First-principles data

Calculations on S substituting for Ni at the Σ7 (321)[-111] symmetric tilt grain boundary in CsCl-type NiAl (substituting for Ni 1.2 Å from the boundary plane, one solute atom per 0.92 nm²) with r2SCAN (remark: not checked against measurements) yield a ΔE_seg from a substitutional site in bulk NiAl (negative = attractive) of -1.10 eV.